First-principles data

Within r²SCAN on HSE06 geometries, a pair made of substitutional vanadium on the silicon site and a silicon vacancy defect in 4H-carborundum (4H polytype, charge -2, spin 1/2, on the hexagonal site of Si and the quasi-cubic site of Si, about C1 symmetry, nucleus: V with 4 C at 1.77 to 2.08 Å, part of the defect, 4.38 Å from the atom with the most spin) (remark: not checked against measurements; the ground state is unsure) is found to have a quadrupole coupling eQVzz/h of ⁵¹V of 8.54 MHz.

Vanadium (V, which isn't a vacancy) on Al's site in wurtzite AlN in P63mc (charge +1, spin 1/2, about Cs symmetry, nucleus: V with 4 N at 1.87 to 1.91 Å, part of the defect and with the most spin) was studied in DD-PBE0 on HSE06 geometries (remark: not checked against measurements; sensitive to the k-mesh), where its quadrupole coupling eQVzz/h of ⁵¹V equals -8.48 MHz.

Substitutional vanadium on the silicon site in orthorhombic disilicon dinitride oxide in Cmc2_1 (charge -1, spin 1, about C1 symmetry, nucleus: V with 1 O at 1.81 Å and 3 N at 1.92 to 1.95 Å, part of the defect and with the most spin) was studied in HSE (remark: not checked against measurements), where its quadrupole coupling eQVzz/h of ⁵¹V equals 1.24 MHz and its field-gradient asymmetry η equals 0.82.